Li2ZnSnTe4 in I-4
functional: r2SCAN+rVV10
density: 4.75 g/cm³
energy above competing phases: 2 meV/atom
cohesive energy: 2.95 eV/atom

LiCuO in I4/mmm
functional: r2SCAN meta-GGA
density: 4.26 g/cm³
cohesive energy: 4.07 eV/atom